First-principles data

formula; symmetry; case; theory; result
monoclinic SrS2(010); C2/c; film 11.2 angstroms in thickness; r2SCAN+rVV10; valence band maximum below the vacuum level 4.40 eV
monoclinic VSn3SSe7; Pm; freestanding sheet, 2-layer stack; r2SCAN+D3(BJ); energy of cleavage 0.33 J/m2
orthorhombic Hf10Zn4AlGa; Cmmm; -; HSE; ΔHf -0.17 eV per atom
B19 VPt(001); -; film 19.0 angstroms in thickness; optB86b-vdW; work function φ 5.21 eV
orthorhombic MnTe2; Cmcm; point defect Mn_{Te}×, 24 atoms/cell; DFT-LDA; "near-Fermi-level density of states (DOS, window half-width ≈ 0.4 eV) 0.450 states/eV per atom; spin polarisation of the electronic states near the Fermi level -5.85 %; net spin magnetisation per cell 4.015 μB; largest local magnetic moment (spin contribution) 3.992 μB"
orthorhombic Sr2CuO3; Immm; point defect Br_{O} (next to 1 Cu), substituted fraction x = 1/15; r²SCAN; "cell length a 3.547 Å; b-axis lattice constant 4.004 Å; c 12.90 Å; mean shortest interatomic distance from the doping site 2.392 Å; per-atom volume change ΔV/V0 5.527 %"
orthorhombic Bi3SbS6; Cmc21; -; GGA-PBEsol; direction-averaged hole mass mh (harmonic mean) 0.808 m_e
monoclinic Pb3SSe2(010); C2/c; film 19.2 angstroms in thickness; r²SCAN; computed electronic band gap 0.46 eV